{"compound": "rhombohedral Mn3NiNa4S8", "space_group": "R-3m", "method": "DFT (r2SCAN)", "site moments (Ni) [μB]": -1.43, "site moments (Mn) [μB]": 3.59}
{"compound": "rhombohedral NpBa3NaO6", "space_group": "R-3c", "method": "DFT (r2SCAN)", "site moments (Np) [μB]": 1.83, "site moments (O) [μB]": -0.04}